First-principles data

formula & space group & theory & result \\
\hline
monoclinic K2O2STi & #15 & r²SCAN & field gradient Vzz (S) -2.35 ×10²¹ V/m²; field gradient's asymmetry (S) 0.55; quadrupole coupling size (S) 3.94 MHz; highest NQR line (S) 2.07 MHz \\
hexagonal Fe3RhSc2 & #194 & r²SCAN & field gradient Vzz (Rh) -8.21 ×10²¹ V/m²; field gradient's asymmetry (Rh) 0.00 \\
HTeSe2 & C2/m & r²SCAN+rVV10 & field gradient Vzz (H) 1.63 ×10²¹ V/m²; field gradient's asymmetry (H) 0.07; quadrupole coupling size (H) 0.113 MHz; highest NQR line (H) 0.086 MHz; field gradient Vzz (Te) 28.1 ×10²¹ V/m²; field gradient's asymmetry (Te) 0.39 \\
tetragonal Ag3In4La2Zn & #115 & r²SCAN & field gradient Vzz (La) 5.62 ×10²¹ V/m²; field gradient's asymmetry (La) 0.30; quadrupole coupling size (La) 28.0 MHz; highest NQR line (La) 5.95 MHz; field gradient Vzz (Zn) -2.40 ×10²¹ V/m²; field gradient's asymmetry (Zn) 0.00 \\
RbLi6IrO6 & R-3m & r²SCAN & field gradient Vzz (Rb) -6.50 ×10²¹ V/m²; field gradient's asymmetry (Rb) 0.29; quadrupole coupling size (Rb) 21.0 MHz; highest NQR line (Rb) 10.6 MHz; field gradient Vzz (Li) 0.196 ×10²¹ V/m²; field gradient's asymmetry (Li) 0.33 \\
triclinic C15H9Br2NO3 & #2 & r²SCAN+rVV10 & field gradient Vzz (N) -1.98 ×10²¹ V/m²; field gradient's asymmetry (N) 0.51; quadrupole coupling size (N) 0.980 MHz; highest NQR line (N) 0.860 MHz \\
hexagonal AgSiTm & #189 & r²SCAN & field gradient Vzz (Ag) -1.74 ×10²¹ V/m²; field gradient's asymmetry (Ag) 0.09 \\
monoclinic InKMgP2 & #12 & r²SCAN+rVV10 & field gradient Vzz (K) -2.11 ×10²¹ V/m²; field gradient's asymmetry (K) 0.30; quadrupole coupling size (K) 3.07 MHz; highest NQR line (K) 1.56 MHz; field gradient Vzz (Mg) 0.88 ×10²¹ V/m²; field gradient's asymmetry (Mg) 0.50 \\